Simulation summary

According to DFT (PBE), ZrTiSnSiO8 (space group #119) has an average ε_∞ of 5.427, a directionally averaged long-wavelength refractive index of 2.330 and a n_e − n_o of 0.140. According to r2SCAN meta-GGA, NaNbO3 (space group #15) has an average ε_∞ of 3.629 and a directionally averaged long-wavelength refractive index of 1.905.